Computed values

According to r2SCAN meta-GGA, a Ga atom (bonded to 4 O; 3.78 Å from the defect) at interstitial H (charge -1; as a hydroxyl; nearest metals Ga at 2.3 Å, Zn at 2.4 Å, Ga at 2.5 Å, Ga at 2.5 Å and Zn at 2.7 Å) in amorphous Ga-Zn oxide (Ga:Zn = 2:1) (remark: such values missed their lab check; a learned potential made the glass; metals trap two of the electrons; includes a lasting rearrangement of the glass) has a ⁷¹Ga C_Q of 16.8 MHz and an asymmetry ηQ of the quadrupole coupling tensor of 0.31.
At the r2SCAN meta-GGA level, a Ga atom (bonded to 5 O; 3.96 Å from the defect) (the higher in coupling of 2 such) at an O vacancy (charge +2; the missing O was bonded to 4 In; nearest metals In at 2.2 Å, In at 2.4 Å, In at 2.6 Å, In at 2.7 Å and In at 3.5 Å) in amorphous In-Ga oxide (In:Ga = 2:1) (remark: such values missed their lab check; a learned potential made the glass) shows a ⁷¹Ga C_Q of -17.7 MHz and an asymmetry ηQ of the quadrupole coupling tensor of 0.41.
According to HSE06 on r²SCAN geometries, a Ga atom (bonded to 4 O; 3.32 Å from the defect) at an O vacancy with one H 2.5 Å away (charge -1; as H on metal; the missing O was bonded to 1 Ga and 2 Zn; the metals nearest to the vacant site are Ga at 1.6 Å, Zn at 1.7 Å, Zn at 2.2 Å, Ga at 2.9 Å and Ga at 3.3 Å) in amorphous gallium-zinc oxide (1:1 Ga:Zn) (remark: such values missed their lab check; a learned potential made the glass; metals trap two of the electrons) has a ⁷¹Ga C_Q of -13.6 MHz.
At the LAK on r²SCAN geometries level, a Ga atom (bonded to 4 O; 3.56 Å from the defect) at interstitial H (charge -1; as a hydroxyl; nearest metals Ga at 2.4 Å, Ga at 2.5 Å, Ga at 2.7 Å, Ga at 2.8 Å and In at 3.2 Å) in amorphous indium-gallium oxide (1:2 In:Ga) (remark: such values missed their lab check; a learned potential made the glass; it may ionize in a larger cell; metals trap two of the electrons, and in HSE06 such forms are almost never as stable as charge +1) shows a ⁷¹Ga C_Q of -27.8 MHz.